r²SCAN run on IrLaGeN (P4/nmm) finished: volume = 17 Å³ per atom
HISS+SOC run on RhIrRuTa (Pmmm) finished: density of states within about 0.2 eV of the Fermi level = 0.386 states/eV per atom, mean Fermi velocity = 6.928 10⁵ m/s
HSE run on Tl₂Al₃P₃S₃ (Pm) finished: volume = 24 Å³ per atom
r²SCAN run on RbTaAs2 (I-42d) finished: mean electron effective mass = 0.54 electron masses
AM05 run on Y2AuGe (Amm2) finished: density of states within about 0.2 eV of the Fermi level = 0.507 states/eV per atom, mean Fermi velocity = 3.402 10⁵ m/s
HSE run on ZnPdSc₂ (P4/mmm) finished: computed band gap = 0.0 eV
OFR2 run on Pb₂Rh (Fm-3m) finished: density of states within about 0.2 eV of the Fermi level = 0.498 states/eV per atom, mean Fermi velocity = 7.451 10⁵ m/s
HSE12s run on GaZr₄Sc (Cmmm) finished: computed band gap = 0.0 eV
HSE run on AlCoO₃ (R-3) finished: computed smallest direct gap = 4.459 eV
GGA-PBEsol run on TiTaNb2 (F-43m) finished: volume = 17 Å³ per atom
GGA-PBEsol run on ordered KTe₀.₅Se₁.₅ (Cc) finished: volume = 33 Å³ per atom
GGA-PBEsol run on Al₂CaC₂ (P-3m1) finished: elastic Debye temperature = 848.1 K